First-principles data

formula	symmetry	functional	remark	result	measured
Cs4H4SeS3O16	P1	SevenNet-0 (machine-learned potential)	-	formation energy from the elements -1.50 eV per atom	-
Al3GaAs4	P-43m	GGA-PBE	doubtful	one-third of the trace of the high-frequency dielectric tensor 10.65; mean long-wavelength refractive index 3.263	Al0.75Ga0.25As (alloy, F-43m): refractive index 3.027 (film, at 1550 nm, m-line grating coupling)